Computed values

Calculations on CdGa4MgO8 (F-43m, No. 216) (-2% (001) biaxial strain) with HSE06@PBE yield a theoretical E_gap of 3.9 eV.

With HSE06@PBE, we obtain for HfS3SeZr (P3m1, No. 156) (+2% [0001] uniaxial strain) a theoretical E_gap of 1.2 eV.

With DFT-PBE, we obtain for H3ILi4O3 (P2_1/m, No. 11) (at the lattice parameters of Li4H3O3Br) a theoretical E_gap of 4.6 eV.

With r2SCAN+SOC, we obtain for Si2Th3 (P4/mbm, No. 127) (-2% (100) biaxial strain) a theoretical E_gap of 0.0 eV.